Simulation summary

gaseous GeH(GeH3)⁺, doublet, cation of: (germyl)hydridogermanium by ωB97X-D3(BJ) -> charge of the central germanium atom in the Hirshfeld scheme 0.61 e, Hirshfeld partial charge on the terminal hydrogen bound to the central germanium 0.01 e, Hirshfeld charge on the germyl ligand 0.38 e, Hirshfeld spin population on the central Ge atom 0.72, spin population (Hirshfeld) of the terminal hydrogen attached to the central germanium 0.06, Hirshfeld spin population on the germyl ligand 0.23